Calculated properties

| Compound | Symmetry | System | Functional | Result | experiment |
|---|---|---|---|---|---|
| CuNi | Pm3̄m, no. 221 | - | GGA-PBE | mean Fermi velocity ⟨vF⟩ 2.102 10⁵ m/s; maximum site-projected spin moment 0.164 μ_B | - |
| manganese monotelluride (MnTe) | P6₃/mmc, no. 194 | - | GGA-PBE | mean Fermi velocity ⟨vF⟩ 3.329 10⁵ m/s; maximum site-projected spin moment 3.804 μ_B | ordered moment = 5 μB (NiAs type, for Mn) |
| Co₂FeMn | P2/m, no. 10 | biaxially strained by -1.2% in the (010) plane | GGA-PBEsol | mean Fermi velocity ⟨vF⟩ 2.201 10⁵ m/s; spin polarization around the Fermi energy 4.19 %; maximum site-projected spin moment 2.333 μ_B; strain energy Es 3.779 meV atom⁻¹; average in-plane stress (tensile positive) -4.285 GPa | - |
| In₂GdLu | Fm3̄m, no. 225 | - | PBE+U | mean Fermi velocity ⟨vF⟩ 5.129 10⁵ m/s; maximum site-projected spin moment 6.972 μ_B | - |